Simulation summary

r2SCAN with half a core hole run on Ga-Zn-O in the amorphous phase (Ga:Zn at. ratio 2:1), O atom (neighbours Ga at 1.88 Å (which has 4 O), Ga at 1.91 Å (4 O), Zn at 1.93 Å (3 O); 2.98 Å from the defect) at an O vacancy (charge +2; the missing O was bonded to 2 Ga and 1 Zn; nearest metals Zn at 2.6 Å, Zn at 3.0 Å, Ga at 3.1 Å, Ga at 3.2 Å and Ga at 3.6 Å) (remark: such values missed their lab check; a learned potential made the glass) finished: chemical shift of the O K absorption edge onset vs. the same atom with the defect absent = 0.32 eV, O K-edge XAS spectral centroid relative to that of the same atom in the absence of the defect = -0.01 eV
harmonic transition-state theory on RPBE//rev-vdW-DF2 run on CH3CH2OH(ads) → CH2CH2OH(ads) + H(ads) on Ru(0001) at a C2H5 precoverage of 4.9 nm⁻², 1.02 nm² cell (remark: the layer has a lower arrangement that the search missed; the search may have missed a lower arrangement of the layer) finished: log10 of the reverse reaction rate per site in s⁻¹ at unit coverages and 300 °C = 6.6, decadic logarithm of the reactive sticking coefficient at 300 °C in the absence of blocking by the layer = -21.2
r2SCAN on r2SCAN+rVV10 geometries run on Si(100)-(2×1), with one OH and one H on each dimer, and every OH on the same side of the row, Hf atom (bonded to 4 N, and to O of the surface) of intact adsorbed Hf(NEtMe)4, coverage 0.42 per nm² (remark: the surface is metastable, as it has a lower form; at best metastable, as a reacted form is lower) finished: Q_Bader of Hf (ground state) = 2.37 e, final-state Bader charge of Hf, including the core-hole charge = 2.36 e, extra electrons in the adsorbate's Bader volumes with the core hole relative to the ground state (overestimate of charge transfer) = 0.14
rev-vdW-DF2 run on decomposition of SiH2I2* to SiH2I* + I* over Co/Si-terminated CoSi(100) in the presence of preadsorbed atomic chlorine (8.5 atoms/nm²), 1.17 nm² cell (remark: the saddle has no imaginary mode on a rigid slab; the surface itself rearranges; the layer rearranges into a higher form than its reference, and a lower one may exist; the barrier may be too low, as DFT didn't follow the whole path) finished: length of the breaking I-Si bond in the transition state = 3.31 Å, net QTAIM charge on the adsorbate in the transition state = 0.18 e, ZPE difference between transition state and initial state = 0.01 eV
r2SCAN run on non-crystalline In–Ga–Zn oxide with [In]:[Ga]:[Zn] = 1:3:6, In atom (neighbours O at 2.06, 2.09, 2.14, 2.16 and 2.33 Å; nearest metal In at 3.23 Å; 7.03 Å from the defect) at an O vacancy holding one H (charge 0; as H on metal; the missing O was bonded to 2 Ga and 1 Zn; nearest metals Ga at 1.7 Å, Zn at 2.0 Å, Ga at 2.3 Å, Zn at 3.2 Å and Ga at 3.3 Å) (remark: not checked against measurements; a learned potential made the glass; this method's Ga and In couplings were 30 to 70% too small in two measured radicals; the isotropic part lacks core polarization; this form is never the stable one in HSE06) finished: ¹¹⁵In isotropic hyperfine coupling constant = 78.3 MHz, ¹¹⁵In A-tensor principal value (smallest by absolute value) = 75.9 MHz, middle eigenvalue of the In-115 hyperfine matrix (ordered by magnitude) = 76.1 MHz, largest-magnitude eigenvalue of the In-115 hyperfine matrix = 82.8 MHz
PBEsol ΔSCF on r2SCAN+rVV10 geometries run on adsorbate-free cubic-phase TaN(100) with structural distortion, Mo atom (bonded to O and 4 Cl, and to N and Ta of the surface) of intact adsorbed MoOCl4, coverage 0.65 per nm² (remark: its lab check passed, but had no case like this; the thin slab distorts; the surface is metastable, as it has a lower form; partly dissociated, with a bond stretched by over 18%; the slab is probably too thin, so it may be 0.4 eV off; its calibration, in a metal, may not carry over; at best metastable, as a reacted form is lower; less sure for a transition metal in a compound) finished: E_B(Mo 3d5/2) (E_F = 0, calibrated to one experimental line) = 228.38 eV
rev-vdW-DF2 run on NH on the Al/Ru-terminated (110) surface of RuAl finished: q_ads (Bader) = -0.98 e, adsorption-induced work function change at a coverage of one adsorbate per 1.01 nm² = -0.21 eV, harmonic ν_max of the adsorbate = 3368 cm-1
optB88-vdW//rev-vdW-DF2 run on adsorbed NbCl5 on Si-terminated NbSi2(10-12) carrying 5.2 pre-adsorbed I per nm², 1.53 nm² cell (remark: the same calculation in rev-vdW-DF2 missed its lab check on clean surfaces) finished: energy of adsorption (negative = exothermic) = -0.96 eV
optB88-vdW//rev-vdW-DF2 run on the reaction Hf(MeCp)2(NH3)* → Hf(MeCp)(NH3)* + (MeCp)* on Hf/N-terminated HfN(100) (remark: this method puts whole depositions too far uphill) finished: reaction energy at infinite separation of the adsorbed species = -0.68 eV
r2SCAN on r2SCAN+rVV10 geometries run on substrate-free ZrO2 film with a thickness of 6 cation layers, cut parallel to the (010) plane of the polar Pca21 crystal, polar axis c, 2×1 cell, bare, doped with 1 Ge for Zr per 54 Å² cell, dopants in the outermost cation layer (remark: the same calculation in r2SCAN+rVV10 missed its lab check) finished: ΔE_seg(Ge) relative to the middle of the film, < 0 if favorable = -0.471 eV per Ge
rev-vdW-DF2 run on the sublimation V2(OiPr)8(s) → V2(OiPr)8(g), molecular crystal, space group P-1, 1 formula unit per primitive cell (remark: this method missed its lab check on differences between like compounds) finished: zero-point energy difference (gas − solid) = -2.4 kJ mol⁻¹
PBEsol on rescaled r2SCAN geometries run on hafnium disilicide (HfSi2) (Cmcm), unsupported 1.18-nm-thick nanosheet with (110) faces, made, 20 atomic layers, both faces Si-terminated and cut 0.38 Å above the next Si layer finished: Fermi-level DOS per atom = 0.303 states/(eV atom)